Compound, Symmetry, Method, ZnSnPSb–ZnSnPBi mixing energy (Cc endmembers as reference) [meV/atom]
Zn₂Sn₂P₂BiSb, P1, rMS-RPBEl, 1.671